Calculated properties

formula & space group & method & result \\
\hline
AuGeTe & Pmn21 & r2SCAN+rVV10 & mean Bader basin volume (Au) 24.7 Å³; mean Bader basin volume (Ge) 17.9 Å³; mean Bader basin volume (Te) 34.1 Å³ \\
orthorhombic Zn$_4$Pd$_4$Ca$_3$ & Immm & r2SCAN & mean Bader basin volume (Ca) 14.2 Å³; mean Bader basin volume (Pd) 26.5 Å³; mean Bader basin volume (Zn) 18.0 Å³ \\
orthorhombic Rh$_6$Mn$_5$Ge & Immm & r2SCAN & mean Bader basin volume (Mn) 10.4 Å³; mean Bader basin volume (Rh) 17.1 Å³; mean Bader basin volume (Ge) 12.5 Å³ \\
cubic MgGd$_2$Se$_4$ & Fd$\bar{3}$m & r2SCAN+rVV10 & mean Bader basin volume (Gd) 17.3 Å³; mean Bader basin volume (Mg) 7.2 Å³; mean Bader basin volume (Se) 39.2 Å³ \\
monoclinic UTh$_2$Ba$_3$N$_6$ & C2/m & r2SCAN & mean Bader basin volume (Ba) 25.3 Å³; mean Bader basin volume (Th) 19.7 Å³; mean Bader basin volume (U) 16.8 Å³; mean Bader basin volume (N) 16.0 Å³ \\
orthorhombic ZnHg$_2$O$_3$ & Cmc2$_1$ & r2SCAN & mean Bader basin volume (Hg) 21.0 Å³; mean Bader basin volume (Zn) 10.8 Å³; mean Bader basin volume (O) 13.2 Å³ \\
trigonal Bi$_2$Ni$_3$ & P$\bar{3}$m1 & r2SCAN+rVV10 & mean Bader basin volume (Ni) 12.5 Å³; mean Bader basin volume (Bi) 28.7 Å³ \\
Cs2ScInTe4 & Fddd & r2SCAN+rVV10 & mean Bader basin volume (Cs) 42.6 Å³; mean Bader basin volume (Sc) 13.1 Å³; mean Bader basin volume (In) 23.8 Å³; mean Bader basin volume (Te) 55.4 Å³ \\
tetragonal Sn$_3$InTe$_4$ & P4/mmm & r2SCAN+rVV10 & mean Bader basin volume (In) 24.1 Å³; mean Bader basin volume (Sn) 25.5 Å³; mean Bader basin volume (Te) 37.3 Å³ \\
MnAu6In2 & P42/mnm & r2SCAN & mean Bader basin volume (Mn) 11.6 Å³; mean Bader basin volume (Au) 20.1 Å³; mean Bader basin volume (In) 15.4 Å³ \\
monoclinic Pt$_3$RhTi & C2/m & r2SCAN & mean Bader basin volume (Ti) 8.9 Å³; mean Bader basin volume (Rh) 14.3 Å³; mean Bader basin volume (Pt) 17.1 Å³ \\
LiRb4F6 & Cc & r2SCAN & mean Bader basin volume (Rb) 26.5 Å³; mean Bader basin volume (Li) 2.9 Å³; mean Bader basin volume (F) 18.0 Å³ \\
monoclinic SnFeLaSrO$_6$ & Pc & r2SCAN+U & mean Bader basin volume (Sr) 15.7 Å³; mean Bader basin volume (La) 17.9 Å³; mean Bader basin volume (Fe) 7.5 Å³; mean Bader basin volume (Sn) 9.5 Å³; mean Bader basin volume (O) 12.9 Å³ \\
V3MnPd12 & P4/mmm & r2SCAN & mean Bader basin volume (V) 10.1 Å³; mean Bader basin volume (Mn) 11.1 Å³; mean Bader basin volume (Pd) 16.1 Å³ \\
monoclinic C$_2$H$_6$ClCuSe & P2$_1$/c & r2SCAN+rVV10 & mean Bader basin volume (Cu) 14.7 Å³; mean Bader basin volume (C) 11.1 Å³; mean Bader basin volume (H) 6.2 Å³; mean Bader basin volume (Se) 22.1 Å³; mean Bader basin volume (Cl) 31.4 Å³ \\
orthorhombic GaIr$_3$ & Imm2 & r2SCAN & mean Bader basin volume (Ir) 15.6 Å³; mean Bader basin volume (Ga) 9.9 Å³ \\
monoclinic InLa$_6$Se$_5$ & C2/m & r2SCAN+rVV10 & mean Bader basin volume (La) 24.0 Å³; mean Bader basin volume (In) 40.7 Å³; mean Bader basin volume (Se) 33.5 Å³ \\
trigonal CeFeP$_2$O$_8$ & P$\bar{3}$ & r2SCAN+U & mean Bader basin volume (Ce) 17.6 Å³; mean Bader basin volume (Fe) 7.4 Å³; mean Bader basin volume (P) 2.7 Å³; mean Bader basin volume (O) 14.5 Å³ \\
SrAgGa & P63/mmc & r2SCAN & mean Bader basin volume (Sr) 20.2 Å³; mean Bader basin volume (Ag) 30.1 Å³; mean Bader basin volume (Ga) 27.3 Å³ \\
monoclinic SnIn$_3$Ir$_2$Ba$_2$ & Cm & r2SCAN & mean Bader basin volume (Ba) 27.5 Å³; mean Bader basin volume (Ir) 27.3 Å³; mean Bader basin volume (In) 25.3 Å³; mean Bader basin volume (Sn) 26.5 Å³ \\
orthorhombic PuCa$_2$O$_4$ & Pbam & r2SCAN+U & mean Bader basin volume (Ca) 12.1 Å³; mean Bader basin volume (Pu) 16.0 Å³; mean Bader basin volume (O) 15.0 Å³ \\
Pd3RhTe2 & Ibam & r2SCAN & mean Bader basin volume (Pd) 17.2 Å³; mean Bader basin volume (Rh) 15.3 Å³; mean Bader basin volume (Te) 21.6 Å³ \\
monoclinic MnNaRbCl$_4$ & P2$_1$/m & r2SCAN+U+rVV10 & mean Bader basin volume (Rb) 28.4 Å³; mean Bader basin volume (Na) 10.0 Å³; mean Bader basin volume (Mn) 13.3 Å³; mean Bader basin volume (Cl) 35.2 Å³ \\
monoclinic Ru$_2$Sr$_2$BP$_2$ & C2/m & r2SCAN & mean Bader basin volume (Sr) 18.6 Å³; mean Bader basin volume (Ru) 19.7 Å³; mean Bader basin volume (B) 13.1 Å³; mean Bader basin volume (P) 23.6 Å³ \\